## Sr2Ni3Ge2 (Pmma)
r2SCAN results
real relative permittivity (n² − k²) at 633 nm: -2.4
ε″(633 nm): 13

## Sr3Zn4 (No. 63)
r2SCAN results
real relative permittivity (n² − k²) at 633 nm: -8.9
ε″(633 nm): 13

## Y2MgPd5Zn2 (P4/mbm)
r2SCAN results
real relative permittivity (n² − k²) at 633 nm: -9.3
ε″(633 nm): 14

## Au3La4Rh (No. 25)
r2SCAN results
real relative permittivity (n² − k²) at 633 nm: -4.4
ε″(633 nm): 15

## ordered Ta0.5Nb0.5B2 (No. 71)
r2SCAN results
real relative permittivity (n² − k²) at 633 nm: -14
ε″(633 nm): 19

## ordered Mg0.5Zn0.5Ag3 (No. 187)
r2SCAN results
real relative permittivity (n² − k²) at 633 nm: -22
ε″(633 nm): 4.3

## TaRhPtCu (I-4m2)
r2SCAN results
real relative permittivity (n² − k²) at 633 nm: 10
ε″(633 nm): 22

## CoHf3In (No. 11)
r2SCAN results
real relative permittivity (n² − k²) at 633 nm: 2.7
ε″(633 nm): 21

## NbVW14 (No. 65)
r2SCAN results
real relative permittivity (n² − k²) at 633 nm: -0.20
ε″(633 nm): 26

## Sc2SeZr (No. 63)
r2SCAN results
real relative permittivity (n² − k²) at 633 nm: 4.5
ε″(633 nm): 17

## In4PtYb (No. 63)
r2SCAN results
real relative permittivity (n² − k²) at 633 nm: -5.9
ε″(633 nm): 27

## Mo3AlB4 (Pmmm)
r2SCAN results
real relative permittivity (n² − k²) at 633 nm: 8.9
ε″(633 nm): 27

## Zr3VFe4 (P4/mmm)
r2SCAN results
real relative permittivity (n² − k²) at 633 nm: 1.4
ε″(633 nm): 20

## BIn2Pd6 (No. 225)
r2SCAN results
real relative permittivity (n² − k²) at 633 nm: -12
ε″(633 nm): 19

## CaCuSi (No. 194)
r2SCAN results
real relative permittivity (n² − k²) at 633 nm: -10
ε″(633 nm): 14

## MgSSc2 (No. 166)
r2SCAN results
real relative permittivity (n² − k²) at 633 nm: -0.33
ε″(633 nm): 17

## Zr2Ir3Si5 (Ibam)
r2SCAN results
real relative permittivity (n² − k²) at 633 nm: 12
ε″(633 nm): 19

## half-Heusler RuSbZr
r2SCAN results
real relative permittivity (n² − k²) at 633 nm: 6.8
ε″(633 nm): 5.7

## La2NNiPd (No. 123)
r2SCAN results
real relative permittivity (n² − k²) at 633 nm: 1.9
ε″(633 nm): 20

## AlPt2Rh (No. 65)
r2SCAN results
real relative permittivity (n² − k²) at 633 nm: -5.9
ε″(633 nm): 22

## HoAs (holmium monoarsenide) (No. 225)
r2SCAN results
real relative permittivity (n² − k²) at 633 nm: 8.0
ε″(633 nm): 11

## AuRh4Y5 (No. 123)
r2SCAN results
real relative permittivity (n² − k²) at 633 nm: -6.6
ε″(633 nm): 7.7

## Ni12InSb3 (P4/mmm)
r2SCAN results
real relative permittivity (n² − k²) at 633 nm: -12
ε″(633 nm): 20

## La6S3Se2Te (No. 12)
r²SCAN+rVV10 results
real relative permittivity (n² − k²) at 633 nm: -2.2
ε″(633 nm): 2.5

## La3NiPd2Sn3 (No. 189)
r2SCAN results
real relative permittivity (n² − k²) at 633 nm: 2.8
ε″(633 nm): 20

## AgBaSr3 (No. 221)
r2SCAN results
real relative permittivity (n² − k²) at 633 nm: -4.5
ε″(633 nm): 7.6

## Ag4CaSc3 (No. 123)
r2SCAN results
real relative permittivity (n² − k²) at 633 nm: -3.2
ε″(633 nm): 8.5

## Ga2HfPd4Zr (No. 187)
r2SCAN results
real relative permittivity (n² − k²) at 633 nm: 7.2
ε″(633 nm): 6.6

## BiCa2Ge2 (No. 65)
r²SCAN+rVV10 results
real relative permittivity (n² − k²) at 633 nm: 3.9
ε″(633 nm): 12

## Sr2AuZn (Amm2)
r2SCAN results
real relative permittivity (n² − k²) at 633 nm: -9.2
ε″(633 nm): 6.9

## Co2CrZn2 (No. 139)
r2SCAN results
real relative permittivity (n² − k²) at 633 nm: 13
ε″(633 nm): 32

## Au5InK3 (No. 74)
r2SCAN results
real relative permittivity (n² − k²) at 633 nm: -1.7
ε″(633 nm): 18